DFT results

Crystal	Space group	Case	Functional	Remark	Result
SiF4/hydroxylated wz-ZnO(0001) with a bridging OH coverage of 5.6 nm⁻²	-	non-dissociative adsorption, θ = 0.92 nm⁻²	r2SCAN+rVV10	the slab has an unscreened polarization field; a bond of the surface opens	net Bader charge on the adsorbate -0.11 e; vacuum level shift on adsorption 1.45 eV
quartz (SiO2)	P3221	S–N defect pair (S_{O}–N_{O}), charge 0, spin 1/2, about C1 symmetry, nucleus: S with 2 Si at 2.09 Å, part of the defect, 2.78 Å from the atom with the most spin	HSE06 hybrid DFT	the isotropic part lacks core polarization	isotropic ³³S hyperfine coupling a 31.1 MHz; axial ³³S hyperfine coupling b (A∥ = a + 2b) 17.1 MHz
a free-standing (001) film of 6 cation layers cut from polar orthorhombic (Pca21) ZrO2	-	polar axis c, 1×2 cell, with 2 × (OH⁻ added on the positive face and H⁺ added on the negative face), doped with 1 Hf for Zr per 53 Å² cell, dopants in the outermost cation layer at the polarization's negative face	r2SCAN on r2SCAN+rVV10 geometries	the same calculation in r2SCAN+rVV10 missed its lab check	segregation energy from the film's middle (negative if favorable) 0.043 eV per Hf
ZnInGaO4	R3m	Ag on Zn's site, ordered model, charge +1, no free-carrier scattering, averaged over directions	HSE06 (partly with r2SCAN force constants) + T-matrix and Boltzmann transport	the same calculation in r2SCAN missed its lab check on dopants that give free carriers; the defect's scattering is probably a little low; the real, disordered material conducts heat much less well	lattice thermal conductivity at 300 K (1e17 defects/cm³) 24.6 W/(m K); lattice thermal conductivity at 300 K (1e18 defects/cm³) 24.4 W/(m K); lattice thermal conductivity at 300 K (1e19 defects/cm³) 23.1 W/(m K); lattice thermal conductivity at 300 K (1e20 defects/cm³) 18.2 W/(m K); lattice thermal conductivity at 300 K (1e21 defects/cm³) 10.3 W/(m K)
amorphous 2:1:1 indium-gallium-zinc oxide	-	O atom (neighbours Zn at 1.87 Å (which has 4 O), Ga at 1.95 Å (5 O), Zn at 2.07 Å (4 O), In at 2.28 Å (5 O); 2.17 Å from the defect) at an O vacancy (charge +2; the missing O was bonded to 1 In, 1 Ga and 2 Zn; nearest metals Zn at 1.9 Å, Ga at 2.0 Å, In at 2.0 Å, Zn at 2.7 Å and Zn at 3.7 Å), smeared by 1 eV, energy axis anchored to the peak position measured for ZnO	LAK with a full core hole on r2SCAN geometries	not checked against measurements; a learned potential made the glass; includes a lasting rearrangement of the glass	peak cross-section of the O K-edge absorption (1st of 2 peaks) 1.16 Mb; peak cross-section of the O K-edge absorption (2nd of 2 peaks) 0.45 Mb
baddeleyite-type HfO2	-	Ta–In defect pair (Ta_{Hf}–In_{Hf}), charge -1, spin 1/2, about C1 symmetry, nucleus: O with 3 Hf at 2.16 to 2.25 Å and 1 Ta at 2.17 Å, 2.17 Å from the atom with the most spin	HSE06 hybrid DFT	-	principal ¹⁷O hyperfine value (smallest in size) 4.91 MHz; principal ¹⁷O hyperfine value (middle in size) 5.78 MHz; principal ¹⁷O hyperfine value (largest in size) -6.54 MHz; core-polarization part of the isotropic ¹⁷O hyperfine coupling 1.79 MHz
reaction Ti(CH3CH(CH3)O)* → Ti(CH3CH(CH2)O)* + H* on Si/Ti-terminated Ti5Si3(0001)	-	-	harmonic transition-state theory on r2SCAN+rVV10//rev-vdW-DF2	the same calculation in rev-vdW-DF2 missed its lab check on barriers; run without spin, with rev-vdW-DF2's change with spin added; the program warned about an electronic state	log10 of the forward rate constant in s⁻¹ (200 °C) 7.5; log10 of the forward rate constant in s⁻¹ (300 °C) 8.3; log10 of the forward rate constant in s⁻¹ (400 °C) 9.0; log10 of the backward rate constant in s⁻¹ (300 °C, per site at unit coverages) -5.8
a regular Ge-O bond near the interface of GeO2 on Ge(001)	-	1.4 Å into the amorphous GeO2 from interface 1, total charge 0, reaction: Ge-O + H2 → Ge-H + H-O	r2SCAN+rVV10	one path at one site in one model; may include a change elsewhere in the stack; not checked against measurements	energy of the initial state relative to the neutral site alone and H2 in the gas 0.01 eV; energy of the transition state relative to the neutral site alone and H2 in the gas 1.53 eV; energy of the final state relative to the neutral site alone and H2 in the gas -0.15 eV
hafnon (HfSiO4)	-	vanadium-for-Hf substitution, charge -2, spin 3/2, about C2v symmetry, nucleus: O with 1 Si at 1.59 Å and 1 Hf at 2.00 Å, 2.74 Å from the atom with the most spin, mean of 2 alike	HSE06 hybrid DFT	-	net p spin on the atom (in its PAW sphere) 0.007 electrons
In2O3 (Ia-3) with Cl on 1.04% of the O sites (4.8×10²⁰ cm⁻³)	-	periodic array of neutral dopants, at the undoped r2SCAN lattice, no spin-orbit coupling	LAK on r2SCAN geometries	not checked against measurements	shift of the valence band edge on doping (aligned at the host's cores) -0.015 eV; spectral weight kept by the valence band edge 97 %; share of the valence band edge on Cl 0.1 %; shift of the conduction band edge on doping (aligned at the host's cores) -0.002 eV; spectral weight kept by the conduction band edge 99 %; share of the conduction band edge on Cl 0.4 %
GaSb	F-43m	relaxed [100] tensile loading at a fixed hydrostatic pressure of 4 GPa, with the pressurized crystal as the stress and strain reference	r2SCAN meta-GGA	-	distance between the Ga-Sb neighbours that the load stretches most (at 12.5% tensile strain) 2.656 Å; distance between the Ga-Sb neighbours that the load stretches most (at 15% tensile strain) 2.672 Å; distance between the Ga-Sb neighbours that the load stretches most (at 17.5% tensile strain) 2.688 Å; distance between the Ga-Sb neighbours that the load stretches most (at 20% tensile strain) 2.705 Å; distance between the Ga-Sb neighbours that the load stretches most (at 22.5% tensile strain) 2.720 Å; distance between the Ga-Sb neighbours that the load stretches most (at 25% tensile strain) 2.736 Å
β-Si3N4(0001) with 6.0 NH2 and 6.0 NH per nm²	-	reaction Ga-N-H* + BCl3 → Ga-N-BCl2* + HCl (next cycle's ligand exchange; following N-H* + GaMe3 → N-GaMe2* + CH4 and then N-GaMe2* + NH3 → N-GaMe(NH2)* + CH4 and then N-GaMe(NH2)* + NH3 → N-Ga(NH2)2* + CH4; the grafted Ga is bonded to one N and one NH2 of the surface), 1.50 nm² cell	transition-state theory on r2SCAN+rVV10	this method missed its lab check on barriers; the products lie above the transition state	log10 of the rate constant of crossing the barrier in s⁻¹ (from the adsorbed state, 100 °C) 1.4; log10 of the rate constant of crossing the barrier in s⁻¹ (from the adsorbed state, 200 °C) 3.9; log10 of the rate constant of crossing the barrier in s⁻¹ (from the adsorbed state, 300 °C) 5.6; log10 of the rate constant of crossing the barrier in s⁻¹ (from the adsorbed state, 400 °C) 6.7